{"compound": "SiC", "space_group": "P6_3mc, #186", "system": "substitutional P on the C site at the C-core vacancy-type Frank partial, 4H polytype, b = 1/4[0001], ξ along ⟨11-20⟩, faulted (0001) plane, lowest-energy core among those searched, 12.3 Å line length per defect", "method": "r2SCAN meta-GGA", "distance between phosphorus and its closest atom in the bulk, charge +1 [angstrom]": 2.15, "net charge on the phosphorus atom from Löwdin population analysis, for the bulk defect with total charge +1 [e]": -0.11}
{"compound": "GaAs", "space_group": "F-43m, #216", "system": "substitutional P on the As site at a perfect screw dislocation, Burgers vector 1/2⟨110⟩, line along ⟨110⟩, core structure: glide set, reconstructed with a double period, one defect per 16.0 Å of line", "method": "r2SCAN meta-GGA", "shortest bond length of P at the dislocation core in the 0 charge state [angstrom]": 2.34, "Loewdin partial charge of the phosphorus atom at the dislocation core, for overall defect charge 0 [e]": -0.08, "distance of the lowest-energy site from the dislocation core centre, charge state 0 [angstrom]": 4.1, "excess Voronoi volume of its most stable site in the clean dislocation core, for charge state 0 [%]": -3.6}